Be2NiCdAl2 in Pm, at a pressure of 12 GPa
functional: PBE
density of states within about 0.4 eV of the Fermi energy: 0.357 states/eV per atom

HgPbSe2 in P3m1
functional: PET-OMat-S (machine-learned potential)
frequency of the lowest Γ-point optical mode (negative values denote imaginary frequencies): 15.17 cm-1

LiMg2Pd in Fm-3m
functional: WC
volume: 16.7 Å³ per atom

BaSrZr2O6 in Fm-3m, at a pressure of 4 GPa
functional: PBEsol
electron band mass: 0.48 mₑ

PbCdSSe in R3m, (0001) in-plane biaxial strain of -1.5%
functional: PBE0
calculated band-gap energy: 1.61 eV

Sn5S9Se in P3m1
functional: MACE-MPA-0+D3(BJ) (machine-learned potential)
frequency of the lowest Γ-point optical mode (negative values denote imaginary frequencies): 15.91 cm-1

ordered W0.75Mo0.25O3 in I4mm
functional: PBEsol
volume: 13.9 Å³ per atom

CsLaNF in R3m, +3% uniaxial deformation along [11-20], cell otherwise fixed
functional: HSE06@PBE
calculated band-gap energy: 2.43 eV

Hf2Ta3C5 in R-3m, (0001) in-plane biaxial strain of +1%
functional: SevenNet-l3i5 (machine-learned potential)
total energy per atom referenced to zero strain: 3.616 meV per atom
⟨σ∥⟩ (tension positive): 4.885 GPa

Ag2Te in I4/mmm
functional: PBE
remark: doubtful: it includes the strain energy of another functional's geometry
ΔEf: 0.00 eV atom⁻¹
experiment: Ag2Te (orthorhombic): formation enthalpy = -36 kJ/mol (298 K)

TiNbCo4Al2 in R-3m
functional: PBE
ΔEf: -0.52 eV atom⁻¹

GeSb2SeTe3, atomically thin sheet, biaxial strain ε∥ = +2%
functional: optB88-vdW
remark: without LO-TO splitting
highest Γ-point phonon frequency: 165 cm-1

ordered Zr0.5Ti0.5Si in Pmn2_1, (001) in-plane biaxial strain of -4.5%
functional: PBE
density of states within about 0.2 eV of the Fermi energy: 0.336 states/eV per atom
total energy per atom referenced to zero strain: 72.44 meV per atom
⟨σ∥⟩ (tension positive): -16.70 GPa

Ge5Si3 in P3m1, -0.8% uniaxial strain along [11-20]
functional: Tersoff (force field)
volume: 21.5 Å³ per atom

Sc2MnRh5B2 in P4/mbm
functional: PBE
largest on-site spin moment: 3.650 Bohr magnetons

CoSe in P6_3/mmc, under uniaxial strain of -2.4% in the [0001] direction
functional: PBEsol
density of states within about 0.2 eV of the Fermi energy: 0.904 states/eV per atom
total energy per atom referenced to zero strain: 5.010 meV per atom
σ_uniaxial (tensile > 0): -4.957 GPa